Calculated properties

Compound  Space group  Theory  Result
Ho2Re3Si5  P4/mnc  r²SCAN  mean Bader charge on holmium atoms 1.60 e; mean Bader charge on rhenium atoms -0.84 e; mean Bader charge on silicon atoms -0.14 e
Au3Ca2Ga4Rh  P-4m2  r²SCAN  per-atom electron population of the occupied Ga(4p) states 2.5; gallium 4p band centre (filled states only, Fermi level at zero) -3.27 eV
Al3La2Zn2  C2/m  r²SCAN  computed band gap 0.00 eV
O6Sr2VY  C2/m  r²SCAN  per-atom electron population of the occupied Y(4d) states 1.3; Y 4d-band center vs. VBM (occupied states) -2.44 eV; per-atom electron population of the occupied V(3d) states 2.8; V 3d-band center vs. VBM (occupied states) -3.49 eV; per-atom electron population of the occupied O(2p) states 5.0; O 2p-band center vs. VBM (occupied states) -1.85 eV
GeSc3  P42/n  r²SCAN  per-atom electron population of the occupied Sc(3d) states 1.8; scandium 3d band centre (filled states only, Fermi level at zero) -1.19 eV; per-atom electron population of the occupied Ge(4s) states 1.4; germanium 4s band centre (filled states only, Fermi level at zero) -8.71 eV; per-atom electron population of the occupied Ge(4p) states 3.5; germanium 4p band centre (filled states only, Fermi level at zero) -2.51 eV
Au3La2Sn  Pmm2  r²SCAN  reflectivity (450 nm) 43 %; reflectivity (550 nm) 47 %; reflectivity (633 nm) 49 %; reflectivity (650 nm) 49 %
C13H8Br2ClN3O2  P-1  r²SCAN+rVV10  cell volume per atom 11.6 A^3/atom
C2H10AlN  P21/c  r²SCAN+SOC  SOC-induced valence-band spin splitting 0.00 meV; coefficient α of the SOC-induced valence-band spin splitting 0.00 eV Å; spin splitting of the conduction band 0.00 meV; linear spin-splitting coefficient of the conduction band 0.00 eV Å
C10H12CuN2O8S2  P21/c  r²SCAN+rVV10  per-atom electron population of the occupied N(2p) states 3.6; N 2p-band center vs. VBM (occupied states) -5.10 eV; per-atom electron population of the occupied H(1s) states 0.6; H 1s-band center vs. VBM (occupied states) -6.50 eV; per-atom electron population of the occupied Cu(3d) states 9.3; Cu 3d-band center vs. VBM (occupied states) -1.85 eV
Cl5InTl4  I4  r²SCAN+rVV10 shifted to the HSE06 gap  n(0) 2.19; electronic dielectric constant 4.78; index of refraction at 589 nm 2.33; long-wavelength birefringence 0.010; birefringence at a wavelength of 589 nm 0.021; Abbe number 9.1
CsNaAgBr3  P21/m  r²SCAN+rVV10  mean Bader basin volume V_Bader of Cs 38.0 Å^3; mean Bader basin volume V_Bader of Na 9.7 Å^3; mean Bader basin volume V_Bader of Ag 21.6 Å^3; mean Bader basin volume V_Bader of Br 40.2 Å^3
Cl8Rb2V3  C2/m  r²SCAN+U+rVV10 shifted to the HSE06 gap  refractive index at 589 nm normal to the bc plane 1.71; c-axis refractive index at 589 nm 1.72; n (E ∥ b, λ = 589 nm) 1.72